Simulation summary

We ran r2SCAN on HSE06 geometries on a defect pair of a Cd-on-Ga substitution and a Ca-on-Ga substitution in wurtzite gallium(III) nitride (charge +1, spin 3/2, about C1 symmetry, nucleus: Cd with 4 N at 2.12 to 2.17 Å, part of the defect, 4.01 Å from the atom with the most spin) (remark: a state with opposed spins is lower; the ground state is unsure; the isotropic part lacks core polarization) and found that its ¹¹¹Cd isotropic hyperfine coupling constant is 160 MHz and its ¹¹¹Cd dipolar hyperfine constant A_dip (A∥ = A_iso + 2A_dip) is -4.18 MHz.